Computed values

compound; symmetry; system; theory; result
4H-silicon carbide; -; interstitial O neighboring a B-for-Si substitution (O_i–B_Si), 4H structure, net charge 0, near-Cs geometry, strictly C1; r²SCAN; "O–B bond length at the defect 1.374 Å; net spin magnetic moment 1 μ_B"
diamond-cubic Ge; Fd-3m; B on Ge's site next to interstitial O, at the measured lattice, charge -1, C1 but nearly Cs symmetry; HSE06; d(O–B) at the defect (64-atom host supercell, 1 k-point) 1.368 Å